Computed values

mBEEF gives a neutral vacancy on the O sublattice (site 1 of 3) in monoclinic ferrous pyrophosphate [C2/m] (33-atom cell, μi = μi(pure element)) (remark: doubtful: it includes the strain energy of another functional's geometry) a formation energy E_f of 3.75 eV.
MACE-MPA-0 (machine-learned potential) gives orthorhombic Ca2GeTe3 [Immm] a volume per atom of 31.2 Å3/atom.
DFT-r2SCAN gives a substitutional Sn impurity at the Ga site (site 1 of 3) in monoclinic Al5Ga3N7As [Cm] (site fraction 1/6) a substitutional energy of 2.60 eV.
DFT-HSE06 predicts that the (100) surface plane of tetragonal CuAg2SbSe4 [I-42m] (8.6 Å slab) has a calculated bandgap of 0.00 eV.
DFT-HSE06 gives orthorhombic NiPt5GeSi2 [Amm2] a near-Fermi-level density of states (DOS, window half-width ≈ 0.2 eV) of 0.156 states/eV per atom.
r2SCAN+SOC gives a substitutional Li impurity at the Cu site in cubic Al8Cu3Ru [Pm-3m] (site fraction 1/6) a near-Fermi-level density of states (DOS, window half-width ≈ 0.4 eV) of 0.392 states/eV per atom.
HSEsol gives a (10-10) surface slab of cesium bromide (about 13 Å thick, with rubidium in place of the outermost cesium) a calculated bandgap of 4.98 eV.
DFT-r2SCAN gives the (11-20) surface plane of rhombohedral MoTi3C4 [R-3m] (4.6 Å slab) a mean NN distance of 2.095 Å, a slab thickness d between the centres of the outermost atoms of 3.156 Å and a minimum interatomic distance of 2.033 Å.
DFT-PBEsol predicts that a substitutional Ga impurity at the Ge site in orthorhombic FeCu2GeSe4 [Fmm2] (site fraction 1/4) has a substitutional energy of -0.77 eV.
DFT (LDA) gives a substitutional Bi impurity at the C site in cubic copper(I) tetracyanoborate [P-43m] (site fraction 1/16) (remark: doubtful) a net μ_spin per cell of 0.333 μB and a largest local magnetic moment (spin contribution) of 0.115 μB.
DFT-HSE06 gives a substitutional As impurity at the S site in rhombohedral EuRbS2 [R-3m] (site fraction 1/14) (remark: doubtful: the run may have ended in a false, metastable or unconverged electronic or spin state) a substitutional energy of 3.35 eV.
DFT-r2SCAN predicts that a neutral vacancy on the Nb sublattice in hexagonal NbHf5N6 [P-6m2] (simulation box of 48 atoms) has a near-Fermi-level density of states (DOS, window half-width ≈ 0.4 eV) of 0.252 states/eV per atom.